Simulation summary

formula & space group & system & theory & remark & formation energy [eV per atom] \\
\hline
intermetallic MnFePt$_2$Ni$_4$ & P-4m2 & 1 + 1 superlattice & OFR2 & doubtful: it includes the strain energy of another functional's geometry & -0.2 \\
full-Heusler Fe2TiGe & Fm-3m & - & SCAN & doubtful: it includes the strain energy of another functional's geometry & -0.5 \\
ordered TlKSe$_{0.5}$S$_{0.5}$ & Pmc2$_1$ & 1 + 1 superlattice & PET-OMat-S (machine-learned potential) & - & -0.7 \\
ordered Rb$_{0.5}$K$_{0.5}$NbO$_3$ & Amm2 & 2 + 2 superlattice & HSE & - & -2.6 \\
zinc tin telluride ZnSnTe$_2$ & P-3m1 & 3 + 3 superlattice & SG4 & - & -0.2 \\
intermetallic MgHf$_2$ & R-3m & - & r²SCAN & - & 0.0 \\
intermetallic NbVRu$_4$Zn$_2$ & P4/mmm & 2 + 2 superlattice & PET-MAD-S 1.6 (machine-learned potential) & - & -0.3 \\
intermetallic Nb$_5$Cu & Cmmm & - & r²SCAN & - & 0.1 \\
Y$_8$ON & C2 & 1 + 1 superlattice & SevenNet-0 (machine-learned potential) & - & -0.9 \\
Ag$_2$SiSTe$_2$ & Cmc2$_1$ & - & MS-B86bl & doubtful: it includes the strain energy of another functional's geometry & -0.1 \\
cobalt nickel nitride Co$_4$Ni$_4$N & Pmm2 & 2 + 2 superlattice & SOGGA & doubtful: it includes the strain energy of another functional's geometry & 0.0 \\
tantalum tungsten arsenide TaWAs$_2$ & Pmc2$_1$ & 1 + 1 superlattice & PET-OMat-S (machine-learned potential) & - & -0.2 \\
CdHgOTe & P-4 & 2 + 2 superlattice & optB86b-vdW & doubtful: it includes the strain energy of another functional's geometry & -0.4 \\
HfNbSeSTe2 & P3m1 & 1 + 1 superlattice & HSE & doubtful: it includes the strain energy of another functional's geometry & -1.0 \\
intermetallic Co$_2$Ni$_3$Pt$_3$Al$_4$ & Pm & 1 + 1 superlattice & OFR2 & doubtful: it includes the strain energy of another functional's geometry & -0.5 \\
ordered IrSi$_{0.5}$Ge$_{0.5}$P & Pm & 1 + 1 superlattice & r²SCAN & - & -0.6 \\